Calculated properties

Cu (copper) (Fm-3m, no. 225), Ru_Cu-H_i pair, periodic simulation cell of 108 sites; PBEsol on rescaled r2SCAN geometries (remark: not checked against measurements); binding energy (of the most stable configuration found, positive if they attract): 0.294 eV